Calculated properties

r2SCAN+U predicts that V<sub>2</sub>NaO<sub>3</sub> [P1, no. 1] has a cell volume per atom of 10.4 Å³ per atom.
r²SCAN predicts that BeGdSi [I4<sub>1</sub>md, no. 109] has a cell volume per atom of 17.9 Å³ per atom.